First-principles data

a (20-23) grain boundary in Ru with S for its tight atom / LDA (SIESTA, on a learned potential's structure, single-ζ) / area-specific resistance (ASR) 0.6922 fΩ m²
Pt migration along O-Si⁴⁺-O in a-SiO$_2$ (model F, site 16, Si-O-Si angles 117° and 141°) / PET-MAD (a learned potential) / formation energy E$_f$ relative to the atom in bulk crystalline Si 5.41 eV / total-energy change for the migration step -0.879 eV
O$_2$ on clean Ru(0001) under +4% strain / PET-MAD (a learned potential) / O$_2$ dissociation activation energy E$_a$ 0.00 eV / dissociative adsorption energy of O$_2$ -7.66 eV
In in a void of the film (site 1, with 1 Ti, 4 Ge and 5 Si as neighbours) at a contact of amorphous Ti0.50(Si,Ge)0.50 on Si0.5Ge0.5, sample 14 / PET-MAD (a learned potential, unrelaxed) / ΔE$_{seg}$ (bulk reference) 6.30 eV
S for Si in plane 2 (site 2, with 1 Ti and 4 Si as neighbours) at a contact of amorphous Ti0.50Si0.50 on Si, sample 26 / a tunnelling model on r²SCAN (VASP, relaxed) / decimal logarithm of the specific contact resistivity in ohm cm² -9.40
expulsion of CO$_2$ from F$_2$(HO)Si–OCOF / CCSD(T) at the basis limit / barrier 0.859 eV / reaction energy -1.075 eV
Cu Σ13(134) GB with interstitial C at site 1 and substitutional C at the small-volume site / r2SCAN meta-GGA / segregation energy per defect -1.31 eV / boundary energy γ -0.326 J/m^2 / excess free volume 0.622 Å
+2% strained Pt/Pt/Ta(110) slab with adsorbed O atoms / PET-MAD (a learned potential) / energy of adsorption of oxygen at 1/4 ML surface coverage -2.81 eV / differential E$_{ad}$ of O (θ from 1/4 to 1/2 ML) -2.09 eV / adsorption energy of oxygen on increasing the coverage from 1/2 to 1 ML -0.953 eV / vertical vibrational frequency of oxygen at a coverage of 1/4 monolayer 346 cm^-1
Si$_{0.5}$Ge$_{0.5}$/amorphous Ti$_{0.50}$(Si,Ge)0.50 interface (sample 2) with Sb in place of Si at site 1 of layer 3 (neighboring atoms: 2 Ge and 2 Si) / a tunnelling model on r²SCAN (VASP, relaxed, spin orbit: False) / decimal logarithm of the specific contact resistivity in ohm cm² -9.39
S-decorated Cu Σ9(114) grain boundary (GB variant 2, interstitial site 2) / PET-MAD (a learned potential) / segregation energy per defect 0.161 eV / excess free volume 0.743 Å
O-covered Ir(111) under a strain of +6.5% / the mean of r²SCAN and BEEF-vdW / energy of adsorption of oxygen at 1/4 ML surface coverage -2.36 eV / adsorbate-induced work function change at 1/4 ML -0.059 eV / vertical vibrational frequency of oxygen at a coverage of 1/4 monolayer 372 cm^-1 / surface–subsurface layer swap energy with adsorbed O 0.00 eV atom⁻¹
Sn for Si in the film (site 1, with 4 Si as neighbours) at a contact of amorphous Ti0.33Si0.67 on Si, sample 3 / a tunnelling model on HSE06 + spin-orbit coupling / decimal logarithm of the specific contact resistivity in ohm cm² -8.77
C at void site 2 (no neighbors) in the film of an a-Ti$_{0.50}$Si$_{0.50}$/Si contact (sample 8) / r²SCAN (VASP, relaxed) / ΔE$_{seg}$ (bulk reference) -0.0511 eV / n-SBH change -0.0808 eV / extra volume due to the impurity atom -1.22 Å³
a Σ13(510) grain boundary in Cu with C for its roomy atom and S for its tight atom / PET-MAD (a learned potential) / segregation energy per defect -0.321 eV / excess free volume 1.08 Å
atomic oxygen on a Pt monolayer on Ir/Pt(111) at a strain of -2.2% / PET-MAD (a learned potential) / energy of adsorption of oxygen at 1/4 ML surface coverage -2.02 eV / differential E$_{ad}$ of O (θ from 1/4 to 1/2 ML) -1.28 eV / adsorption energy of oxygen on increasing the coverage from 1/2 to 1 ML 0.015 eV / vertical vibrational frequency of oxygen at a coverage of 1/4 monolayer 480 cm^-1
Σ5(310) boundary in Co with B segregated interstitially at both position 1 and position 3 / PET-OMATPES (a learned potential) / segregation energy per defect -2.06 eV / boundary energy γ -1.94 J/m^2 / excess free volume 0.633 Å
C-doped Mo Σ17(410) grain boundary (interstitial site 1) / r2SCAN meta-GGA / segregation energy per defect -2.36 eV / excess free volume 0.305 Å / area-specific resistance (ASR) 0.7987 fΩ m²
P hopping along Si³⁺-O-Si³⁺ at a Si(111)/SiO2 interface, model A (across 36: Si-O-Si 152°) at +6.0% strain / PET-MAD (a learned potential) / total-energy change for the migration step -0.149 eV / migration barrier E$_m$ 1.64 eV
Se for Si in plane 2 (site 1, with 4 Si as neighbours) at a contact of amorphous Co0.50Si0.50 on Si, sample 2 / a tunnelling model on r²SCAN (VASP, relaxed) / decimal logarithm of the specific contact resistivity in ohm cm² -9.38
P substituting for Si in plane 1 of the interface between Si$_{0.5}$Ge$_{0.5}$ and amorphous Ti$_{0.62}$(Si,Ge)0.38 (site 4, 2 Ti and 3 Ge neighbors, sample 1) / r²SCAN (VASP, relaxed, force limit: 0.01) / ΔE$_{seg}$ (bulk reference) -1.11 eV / n-SBH change -0.175 eV / extra volume due to the impurity atom -1.04 Å³
pathway for InI insertion into the H$_3$Si-SiH$_3$ bond / MP2 (PySCF) / energy barrier of the insertion reaction 191.76 kJ mol⁻¹ / energy change of the reaction 18.18 kJ mol⁻¹ / singlet–triplet gap of the inserting species 302.70 kJ mol⁻¹
O-covered Hf(0001) / r²SCAN (VASP) / energy of adsorption of oxygen at 1/4 ML surface coverage -6.52 eV / differential E$_{ad}$ of O (θ from 1/4 to 1/2 ML) -6.38 eV / adsorption energy of oxygen on increasing the coverage from 1/2 to 1 ML -5.78 eV / adsorbate-induced work function change at 1/4 ML -0.18 eV / vertical vibrational frequency of oxygen at a coverage of 1/4 monolayer 444 cm^-1
O–Si(IV)–O migration pathway of sulfur at the interface between Si(001) and SiO$_2$ for charge state +1 (structure A, around site 20, Si–O–Si bridges of 144° and 132°) / PET-MAD (a learned potential) / total-energy change for the migration step -0.818 eV / migration barrier E$_m$ 0.342 eV
Ge hopping along Si²⁺-S(for O)-Si⁴⁺ at a Si(001)/SiO2 interface, model A (across 19: Si-O-Si 144°) / PET-MAD (a learned potential) / formation energy E$_f$ relative to the atom in bulk crystalline Si 3.65 eV / total-energy change for the migration step 0.288 eV
arsenic moving along the Si³⁺–O–Si³⁺ bridge (no. 14, bond angle 136°) at a -4.0%-strained interface between (111) silicon and SiO$_2$ (model A) / PET-MAD (a learned potential) / formation energy E$_f$ relative to the atom in bulk crystalline Si 4.37 eV / migration barrier E$_m$ 0.33 eV
Σ3(111) GB of Cu with O_i at site 3 and vacancies V_Cu at the loose site and the tight site (3× cell) / PET-MAD (a learned potential) / segregation energy per defect -0.493 eV / boundary energy γ 0.886 J/m^2 / excess free volume 1.45 Å
B for Si in the film (site 11, with 7 Ti and 2 Si as neighbours) at a contact of amorphous Ti0.50Si0.50 on Si, sample 8 / PET-MAD (a learned potential, unrelaxed) / ΔE$_{seg}$ (bulk reference) -1.03 eV
a-SiO$_2$ model E with Mg migrating along O-Si(IV)-O around site 50 (Si-O-Si = 125° and 131°) / HSE06 (VASP, on a learned potential's structure) / formation energy E$_f$ relative to the atom in bulk crystalline Si 0.304 eV / migration barrier E$_m$ 0.535 eV
oxygen on a monolayer of Fe on Cu on Fe(110) at +7% strain / r²SCAN (VASP) / energy of adsorption of oxygen at 1/4 ML surface coverage -4.00 eV / differential E$_{ad}$ of O (θ from 1/4 to 1/2 ML) -3.05 eV / adsorption energy of oxygen on increasing the coverage from 1/2 to 1 ML -1.63 eV / vertical vibrational frequency of oxygen at a coverage of 1/4 monolayer 424 cm^-1
B_Si on the film side of the a-Ti$_{0.50}$(Si,Ge)0.50/Si$_{0.5}$Ge$_{0.5}$ contact (wide sample 9, site 4, neighbors: 3 Ti + 1 Ge + 2 Si) / r2SCAN meta-GGA / extra volume due to the impurity atom -6.55 Å³ / residual energy E$_{res}$ after removing the dopant 0.0012 eV / absolute residual volume change after dopant removal 0.18 Å³
pathway for BCl insertion into the H$_3$C-SiH$_3$ bond / CCSD(T) (Psi4, jul-cc-pV(D+d)Z) / energy barrier of the insertion reaction 120.78 kJ mol⁻¹ / energy change of the reaction -229.10 kJ mol⁻¹ / singlet–triplet gap of the inserting species 244.62 kJ mol⁻¹
In-doped a-Ti$_{0.50}$Si$_{0.50}$/Si contact (sample 4, dopant on Si site 1 in plane 2, with 4 Si neighbors) / r²SCAN (VASP, relaxed, spin orbit: False) / ΔE$_{seg}$ (bulk reference) -0.816 eV / n-SBH change 0.281 eV / extra volume due to the impurity atom 3.93 Å³